Computed values

DFT-LDA gives the (110) surface of chalcopyrite AgGaS2 in #122 (6.1 Å thick layer) a CBM depth below vacuum of 4.31 eV.